Compound	Space group	Case	Theory	Remark	Surface energy [J m-2]	experiment
Sc2Co3Si	P6_3/mmc, No. 194	(10-10) surface, film 12.9 angstroms in thickness	HISS	doubtful: it includes the strain energy of another functional's geometry	2.19	-
hcp Al	P63/mmc	(10-11) surface, 19.6 Å film	r2SCAN+D3(BJ)-ATM	-	1.14	Al (Fm-3m): mean surface energy 0.98 J/m² (crystal-vapor)
Pd6Sn2Si	P-62m, No. 189	(10-10) surface, film 6.0 angstroms in thickness	PET-MAD-S 1.6 (machine-learned potential)	-	1.30	-
Fe2Co2Ni	R3m	(11-20) surface, 7.4 Å film	EAM (force field)	-	2.02	-
Ti2TaMo3	P4mm, No. 99	(110) surface, film 8.9 angstroms in thickness	r²SCAN	-	2.40	-
Ga2Al3O8	C2/m, No. 12	(110) surface, film 14.5 angstroms in thickness	PBEsol	-	1.79	-
Ca2AuGa	Amm2	(010) surface, 6.1 Å film	HISS	doubtful: it includes the strain energy of another functional's geometry	0.74	-
YNbSi	I4/mmm, No. 139	(001) surface, film 15.5 angstroms in thickness	PBEsol	-	0.93	-
Cr4AlGeC2	P-6m2, No. 187	(11-20) surface, film 4.3 angstroms in thickness	HSE06	doubtful: it includes the strain energy of another functional's geometry	0.87	-
NbRh3	Pm-3m	(111) surface, 4.4 Å film	PBEsol	-	2.55	-
Sc4Zn	I4/mmm, No. 139	(101) surface, film 12.7 angstroms in thickness	PBEsol	-	1.50	-
MnP-type PdSn	-	(110) surface, film 6.6 angstroms in thickness	PBEsol	-	1.28	-
Na2BaSiSe4	I-42m	(100) surface, 11.1 Å film	PBEsol	-	0.32	-
Ni5As2	Ibam, No. 72	(110) surface, film 10.3 angstroms in thickness	SevenNet-0 (machine-learned potential)	-	1.03	-
orthorhombic dicadmium stannate	-	(010) surface, film 9.9 angstroms in thickness	vdW-DF3-opt2	doubtful: it includes the strain energy of another functional's geometry	1.11	-
ScZr2Zn6	P6/mmm, No. 191	(10-10) surface, film 19.2 angstroms in thickness	r²SCAN	-	1.84	-
MoNi2	P6/mmm, No. 191	(10-11) surface, film 10.2 angstroms in thickness	PET-OMat-S (machine-learned potential)	-	2.51	-
TaWO4	Pmn2_1, No. 31	(100) surface, film 5.5 angstroms in thickness	LDA	doubtful: it includes the strain energy of another functional's geometry	1.66	-
Cd3Hg2Te5	Imm2	(100) surface, 4.6 Å film	r2SCAN+D3(BJ)	doubtful: it includes the strain energy of another functional's geometry	0.28	-
CaSc4Pd5	P4/mmm	(110) surface, 7.0 Å film	r²SCAN	-	1.19	-
Ag2Cu3	R-3m	(0001) surface, 10.7 Å film	MS-PBEl	doubtful: it includes the strain energy of another functional's geometry	0.73	-
Mg2Rh	I4/mmm, No. 139	(110) surface, film 11.2 angstroms in thickness	r²SCAN	-	1.47	-
Nb2WMoC4	P3m1, No. 156	(11-20) surface, film 4.4 angstroms in thickness	HISS	doubtful: it includes the strain energy of another functional's geometry	3.36	-
δ-elemental chromium	-	(001) surface, film 8.4 angstroms in thickness	r²SCAN	-	3.82	Cr (Im-3m): mean surface energy 2.3 J/m² (at the melting point)
SnSeTe	C2/m, No. 12	(110) surface, film 7.6 angstroms in thickness	LDA	doubtful: it includes the strain energy of another functional's geometry	0.42	-
Ag6Al	C2/m, No. 12	(001) surface, film 18.8 angstroms in thickness	r²SCAN	-	1.11	-
CuAl5	Pmmm, No. 47	(110) surface, film 11.2 angstroms in thickness	HSE06	doubtful: it includes the strain energy of another functional's geometry	0.81	-
trigonal Na3InCl6	-	(0001) surface, film 18.5 angstroms in thickness	HSE06	-	0.10	-
HfPdCu	I4mm, No. 107	(110) surface, film 7.1 angstroms in thickness	HSE06	doubtful: it includes the strain energy of another functional's geometry	1.69	-
Pd3Au3Cu2	Immm, No. 71	(100) surface, film 3.9 angstroms in thickness	r²SCAN	-	1.58	-
FrNa2SbS4	I-42m	(100) surface, 11.0 Å film	PET-MAD-S 1.6 (machine-learned potential)	-	0.27	-
PuRh3	Pm-3m, No. 221	(111) surface, film 9.1 angstroms in thickness	MACE-MPA-0 (machine-learned potential)	-	1.54	-